Computed values

* Sr<sub>3</sub>Lu<sub>2</sub>O<sub>6</sub> (C2/m, No. 12): r2SCAN meta-GGA ρ 6.62 g/cc, cohesive energy per atom 6.07 eV/atom
* VWNi<sub>2</sub> (P-1, No. 2): r2SCAN meta-GGA ρ 11.81 g/cc, E<sub>hull</sub> (compound itself excluded from the hull) 55 meV atom⁻¹, density of states at the Fermi energy 0.72 per eV per atom
* BiCrO<sub>3</sub> (Pnma, No. 62): r2SCAN+U ρ 8.80 g/cc, E<sub>hull</sub> (compound itself excluded from the hull) 19 meV atom⁻¹; vs observed: BiCrO3 (perovskite, C2/c): density 8.715 g/cm³ (from unit-cell volume)
* CaIr<sub>2</sub>O<sub>5</sub> (P4<sub>2</sub>/mnm, No. 136): r2SCAN meta-GGA ρ 8.84 g/cc, E<sub>hull</sub> (compound itself excluded from the hull) 89 meV atom⁻¹, cohesive energy per atom 5.27 eV/atom, density of states at the Fermi energy 0.35 per eV per atom
* ScFeAl (Imma, No. 74): DFT (PBEsol) ρ 4.62 g/cc, E<sub>hull</sub> (compound itself excluded from the hull) 12 meV atom⁻¹, density of states at the Fermi energy 0.86 per eV per atom
* ZrW<sub>2</sub>O<sub>7</sub> (P2<sub>1</sub>/c, No. 14): r2SCAN+rVV10 ρ 8.13 g/cc, E<sub>hull</sub> (compound itself excluded from the hull) 56 meV atom⁻¹, cohesive energy per atom 6.95 eV/atom, density of states at the Fermi energy 0.14 per eV per atom
* YNbO<sub>3</sub> (Pbcn, No. 60): r2SCAN meta-GGA ρ 5.98 g/cc, E<sub>hull</sub> (compound itself excluded from the hull) -29 meV atom⁻¹, cohesive energy per atom 7.13 eV/atom
* Ca3CSe (R3c): r2SCAN meta-GGA ρ 2.87 g/cc, cohesive energy per atom 4.04 eV/atom
* Sc4MgMn (F-43m): DFT (PBEsol) ρ 3.44 g/cc, E<sub>hull</sub> (compound itself excluded from the hull) 103 meV atom⁻¹, density of states at the Fermi energy 1.36 per eV per atom
* Tl<sub>2</sub>Ti<sub>2</sub>O<sub>7</sub> (Fd-3m, No. 227): r2SCAN+U+rVV10 ρ 7.91 g/cc, E<sub>hull</sub> (compound itself excluded from the hull) 72 meV atom⁻¹, density of states at the Fermi energy 0.02 per eV per atom
* Tl<sub>4</sub>SnS<sub>3</sub> (Cm, No. 8): r2SCAN+rVV10 ρ 7.25 g/cc, cohesive energy per atom 3.18 eV/atom; vs observed: Tl4SnS3 (tetragonal, P4/ncc): density 7.84 g/cm³
* Ba3Mo4N8 (Cm), no spin: r2SCAN meta-GGA ρ 4.80 g/cc, cohesive energy per atom 5.17 eV/atom, density of states at the Fermi energy 0.428 per eV per atom
* CsRbNiIrO<sub>6</sub> (R-3m, No. 166): r2SCAN meta-GGA ρ 6.56 g/cc, E<sub>hull</sub> (compound itself excluded from the hull) 99 meV atom⁻¹, cohesive energy per atom 4.12 eV/atom, density of states at the Fermi energy 0.25 per eV per atom
* rhombohedral BiFeO<sub>3</sub>: r2SCAN+rVV10 ρ 8.48 g/cc, E<sub>hull</sub> (compound itself excluded from the hull) -2 meV atom⁻¹, cohesive energy per atom 4.75 eV/atom; vs observed: density 8.37 g/cm³
* FeIn<sub>2</sub>SiSe<sub>6</sub> (C2, No. 5): r2SCAN+rVV10 ρ 4.96 g/cc, E<sub>hull</sub> (compound itself excluded from the hull) 31 meV atom⁻¹, cohesive energy per atom 3.66 eV/atom
* MnPdAs (Pnma, No. 62): r2SCAN meta-GGA ρ 8.16 g/cc, E<sub>hull</sub> (compound itself excluded from the hull) 30 meV atom⁻¹, cohesive energy per atom 3.83 eV/atom, density of states at the Fermi energy 0.25 per eV per atom
* Zr<sub>2</sub>GeN<sub>4</sub> (P2/m, No. 10): r2SCAN meta-GGA ρ 5.75 g/cc, E<sub>hull</sub> (compound itself excluded from the hull) 141 meV atom⁻¹, cohesive energy per atom 6.03 eV/atom, density of states at the Fermi energy 0.05 per eV per atom
* ZrMo<sub>2</sub>O<sub>7</sub> (P2<sub>1</sub>, No. 4): r2SCAN+rVV10 ρ 5.57 g/cc, E<sub>hull</sub> (compound itself excluded from the hull) 44 meV atom⁻¹, cohesive energy per atom 6.38 eV/atom, density of states at the Fermi energy 0.08 per eV per atom
* Bi<sub>3</sub>NiO<sub>6</sub> (P-1, No. 2): r2SCAN+U+rVV10 ρ 8.83 g/cc, E<sub>hull</sub> (compound itself excluded from the hull) 123 meV atom⁻¹
* CuMoF<sub>5</sub> (C2/c, No. 15): r2SCAN+U ρ 4.39 g/cc, E<sub>hull</sub> (compound itself excluded from the hull) 35 meV atom⁻¹
* FeInIrS<sub>5</sub> (C2/m, No. 12): r2SCAN+rVV10 ρ 5.43 g/cc, E<sub>hull</sub> (compound itself excluded from the hull) 127 meV atom⁻¹, cohesive energy per atom 4.31 eV/atom, density of states at the Fermi energy 0.27 per eV per atom
* Li<sub>2</sub>NiSc<sub>2</sub>O<sub>5</sub> (R3m, No. 160): r2SCAN meta-GGA ρ 4.03 g/cc, E<sub>hull</sub> (compound itself excluded from the hull) 79 meV atom⁻¹, cohesive energy per atom 5.76 eV/atom
* PbZr3O2 (Pc): r2SCAN+rVV10 ρ 8.23 g/cc, E<sub>hull</sub> (compound itself excluded from the hull) 93 meV atom⁻¹, cohesive energy per atom 6.48 eV/atom, density of states at the Fermi energy 0.27 per eV per atom
* Cu<sub>2</sub>SeO<sub>6</sub> (P-1, No. 2): r2SCAN+U ρ 4.32 g/cc, E<sub>hull</sub> (compound itself excluded from the hull) 8 meV atom⁻¹